DFT results

At the rev-vdW-DF2//r2SCAN+rVV10 level, the etch step (*O)Si(CH3)3 + COF2(g) → (*O)SiF(CH3)2 + CH3(COF)(g) (COF2 replacing CH3) on α-cristobalite SiO$_2$(101) surface with 2.4 trimethylsiloxy groups/nm² and 2.4 OH/nm² (1.63 nm² cell) (remark: not checked against measurements) shows an adsorption energy before reaction (negative if bound) of -0.26 eV, a reaction energy (from the separated reactants to the separated products) of -1.89 eV, a reaction energy (from the separated reactants to the separated products, at the best site found) of -2.23 eV and a reaction energy (from the separated reactants to the adsorbed products, before desorption) of -2.46 eV.